DFT results

r2SCAN on r2SCAN+rVV10 geometries predicts that a surface Ge atom (bonded to 3 Ge, and to Ta of the adsorbate; 0.2 Å below the adsorbate-free surface's top heavy atom) beside the adsorbed product of the step Ta(NMe2)5 → Ta(NMe2)4* + NMe2* on bare Ge(100), with buckled dimers (p(2×2)) (coverage 0.78 per nm²) (remark: the product may have lower forms) has a Ge Bader charge (ground state) of -0.19 e and a q_Bader(Ge) with the core hole (hole charge included) of -0.47 e.